DFT results

Q: What does r²SCAN give for BAs [F-43m] (in biaxial tension in (111), equal strains in the plane, free along its normal) (remark: on a k-mesh that may miss the band edges)?
A: The calculated bandgap under a biaxial strain of 22% is 0.00 eV and the calculated bandgap under a biaxial strain of 24% is 0.00 eV.